Computed values

Nb in place of one W atom in the top plane of the W(110) surface
functional: rev-vdW-DF2
height of Nb above the clean surface's top atoms: 0.15 Å
displacement of Nb from the lattice site: 0.15 Å
distance from Nb to the nearest W: 2.78 Å
Bader charge of Nb: 0.56 e
largest displacement of a host atom: 0.03 Å

single Nb-for-Si substitution 0.3 Å under the mixed Ni–Si termination of NiSi(111), b < a < c setting, Nb relaxes off-site
functional: rev-vdW-DF2
height of Nb above the clean surface's top atoms: -0.18 Å
displacement of Nb from the lattice site: 0.84 Å
distance from Nb to the nearest Ni: 2.39 Å
distance from Nb to the nearest Si: 2.65 Å
Bader charge of Nb: 1.02 e
largest displacement of a host atom: 0.33 Å

one Nb atom replacing one Si atom 2.5 Å under the Si-terminated (112) face of MoSi₂ in its tetragonal form
functional: rev-vdW-DF2
height of Nb above the clean surface's top atoms: -2.39 Å
displacement of Nb from the lattice site: 0.17 Å
distance from Nb to the nearest Si: 2.64 Å
distance from Nb to the nearest Mo: 2.65 Å
Bader charge of Nb: 0.86 e
largest displacement of a host atom: 0.68 Å

Nb in place of one Ir atom 2.2 Å below the Ir(111) surface
functional: rev-vdW-DF2
height of Nb above the clean surface's top atoms: -2.10 Å
displacement of Nb from the lattice site: 0.08 Å
distance from Nb to the nearest Ir: 2.66 Å
Bader charge of Nb: 1.55 e
largest displacement of a host atom: 0.05 Å

Nb_Al in IrAl(110) (Al/Ir-terminated, site depth 4.4 Å)
functional: rev-vdW-DF2
height of Nb above the clean surface's top atoms: -4.31 Å
displacement of Nb from the lattice site: 0.08 Å
distance from Nb to the nearest Ir: 2.58 Å
distance from Nb to the nearest Al: 3.00 Å
Bader charge of Nb: 1.50 e
largest displacement of a host atom: 0.15 Å

one Nb atom filling a single Si vacancy in the top atomic layer of the Si-terminated (111) facet of NiSi₂, relaxed Nb position: off-site
functional: rev-vdW-DF2
height of Nb above the clean surface's top atoms: -2.17 Å
displacement of Nb from the lattice site: 2.17 Å
distance from Nb to the nearest Si: 2.50 Å
distance from Nb to the nearest Ni: 2.76 Å
Bader charge of Nb: 0.79 e
largest displacement of a host atom: 0.35 Å